First-principles data

VNb₂Pt₂S₁₀ (P-3m1) was studied in r²SCAN+D3(BJ), where its mean atomic volume equals 19.0 Å³ per atom. Ti₂Co₄NiIr (P4/mmm) (using the Ti₂Co₄IrPt cell parameters) was studied in optB86b-vdW, where its DOS within ~0.2 eV of EF equals 1.291 states/eV per atom, its spin polarisation of the electronic states near the Fermi level equals -20.16 % and its maximum spin magnetic moment on a single atom equals 0.317 Bohr magnetons. Within DFT (PBEsol), Na₂Ta₂Se₃S (P3m1) is found to have a lowest ω_opt(Γ) (< 0 if imaginary) of 34.95 cm-1. Within r²SCAN+D3(BJ), sulfur (C2/c) (at 2 GPa) is found to have a CBM effective mass of 0.65 m₀. NaLi₃Ta₄O₁₂ (Im-3) was studied in DD-r²SCANH, where its computed Eg (direct) equals 5.084 eV. Within MACE-MPA-0 (machine-learned potential), NbWRuNi₅ (Pmm2) is found to have a bulk elastic modulus of 227 GPa. Within DFT (PBEsol), Os₄Al (I4/m) is found to have a volumetric mass density of 18.74 g/cc, a ⟨dNN⟩ of 2.666 angstrom, an a-axis length of 6.047 angstrom, a cell length c of 3.819 angstrom and a mean Os-site bond distance (CN = 12) of 2.701 angstrom. Zn₅STe₄ (I-4) was studied in evGW0@r²SCAN, where its computed Eg (direct) equals 2.580 eV and its optical transition energy (median) equals 5.795 eV. Within DFT (PBEsol), RbLiRhF₆ (P312) is found to have a bulk elastic modulus of 27 GPa. Within DFT (PBEsol), CuNiO2 (R-3m) (on the lattice of CuFeO2) is found to have a net magnetic moment μ of 0.23 μB per atom. Mg₇Se₅Te₂ (R3m) (under uniaxial strain of +1% in the [11-20] direction) was studied in hybrid DFT (HSE06), where its computed bandgap equals 2.41 eV. CuFeBr2I2 (P1) was studied in DFT (r2SCAN), where its Hill-averaged shear modulus GH equals 6.43 GPa, its Young's modulus E in the Hill approximation equals 15.56 GPa, its maximum spin magnetic moment on a single atom equals 3.727 Bohr magnetons, its Voigt-Reuss-Hill Poisson ratio ν_VRH equals 0.209, its polycrystalline longitudinal sound velocity equals 1.999 km/s and its S-wave velocity of the polycrystalline material equals 1.212 km/s. Within hybrid DFT (HSE06), Zr₄Pd₄In₂BiSb (I-4) ((001) biaxial strain, ε = +1.5%) is found to have a mean atomic volume of 21.9 Å³ per atom. Ni₅Ag₃ (Fmmm) (under uniaxial strain of -3.6% in the [100] direction, other dimensions fixed) was studied in DFT (r2SCAN), where its DOS within ~0.2 eV of EF equals 0.886 states/eV per atom, its spin polarisation of the electronic states near the Fermi level equals -68.87 %, its maximum spin magnetic moment on a single atom equals 0.647 Bohr magnetons, its strain energy per atom equals 15.75 meV/atom and its uniaxial stress (tension positive) equals -10.76 GPa. Within DFT (PBEsol), Cu₂Al₉ (P2₁/c) (shear strain of +2.25% between the [010] and [100] directions) (remark: doubtful) is found to have a strain energy per atom of 0.773 meV/atom. Cs₂CaClI₃ (Immm) was studied in DFT (PBEsol), where its Hill-averaged shear modulus GH equals 5.71 GPa, its Young's modulus E in the Hill approximation equals 15.14 GPa, its Voigt-Reuss-Hill Poisson ratio ν_VRH equals 0.326, its polycrystalline longitudinal sound velocity equals 2.399 km/s and its S-wave velocity of the polycrystalline material equals 1.218 km/s.